Calculated properties

DFT-r2SCAN run on amorphous Ga-Zn oxide (Ga:Zn = 5:1), H atom (neighbours Ga at 1.74 Å (which has 4 O), Ga at 1.78 Å (4 O); nearest O at 2.43 and 2.44 Å) at an O vacancy holding one H (charge +1; as H on metal; the missing O was bonded to 3 Ga; nearest metals Ga at 1.8 Å, Ga at 1.8 Å, Ga at 2.0 Å, Zn at 2.9 Å and Ga at 3.0 Å) (remark: such values missed their lab check, which had only other elements; a learned potential made the glass) finished: quadrupole coupling C_Q of ²H = 0.068 MHz, field-gradient asymmetry η = 0.04
PBEsol on rescaled r²SCAN geometries run on cubic Rh (space group No. 225), interstitial N paired with Al substituting for Rh, 108-site supercell, 3.38 Å apart, sharing 3 host neighbours, N beside 6 Rh (remark: not checked against measurements) finished: binding energy (positive if they attract) = 0.134 eV
G0W0@ωB97X-D3(BJ)//ωB97X-D3(BJ) run on gaseous GeMe3(dmp), name: (3-dimethylaminopropyl)trimethylgermane (remark: not checked against measurements) finished: binding energy of occupied level 21 (counted from the highest, with levels of like energy grouped) = 28.4 eV
LAK on r²SCAN geometries run on amorphous InZnO_x (In/Zn = 1/3), In atom (bonded to 5 O; 3.39 Å from the defect) at interstitial H (charge -1; as a hydroxyl; nearest metals In at 2.4 Å, In at 2.5 Å, Zn at 2.6 Å, Zn at 2.8 Å and In at 3.0 Å) (remark: such values missed their lab check, which had only other elements; a learned potential made the glass; it may ionize in a larger cell; metals trap two of the electrons, and in HSE06 such forms are almost never as stable as charge +1) finished: quadrupole coupling C_Q of ¹¹⁵In = 176 MHz